Computed values

| crystal | case | method | remark | solute binding energy at the most stable site relative to a substitutional site in bulk IrAl, negative if bound [eV] |
|---|---|---|---|---|
| IrAl (CsCl prototype), Σ5 (310)[001] symmetric tilt GB, Ta on Ir site | one segregated atom for every 0.85 nm² of boundary | RPBE | not checked against measurements | -1.88 |